formula	space group	case	functional	ΘD (elastic) [K]	lab value
N₂NbV	P3̄m1	-	LDA	837.1	-
ZrS2	Pca21	-	PET-OMAD-S (machine-learned potential)	372.7	-
L10 PtZn	P4/mmm	-	PBE	284.8	-
Ga₃O₆Sc	R3	-	PBE	572.2	-
FeIP	Pmn2₁	-	revPBE	375.4	-
RuCuNb2	P4/mmm	-	PBEsol	321.5	-
AlGaO₆Sc₂	P6̄m2	-	PBEsol	691.1	-
ZrGeO4	P4/nbm	-	PBEsol	548.2	-
CoLaO₂Se	Pmm2	-	PBEsol	350.9	-
ZnSnO₃ (zinc tin trioxide)	R32	-	r²SCAN	446.7	-
galena (lead sulphide)	Fm3̄m	geometry optimized from Pmmn	LDA	238.6	Debye temperature 229 K (rock salt, 300 K)
Ge3SSeTe	P3m1	-	PBEsol	266.4	-
AuIn	P4/mmm	initial structure: P4/mmm	PBEsol	148.5	-
gamma-iron disilicide	-	-	PET-OMat-S (machine-learned potential)	456.7	FeSi2 (Cmce): Debye temperature 630 K (0 K, calorimetric, heat capacity)
ordered Sn₀.₅Ge₀.₅S	R3m	-	rev-vdW-DF2	251.5	-
GeC3	P-4m2	-	rev-vdW-DF2	1053	-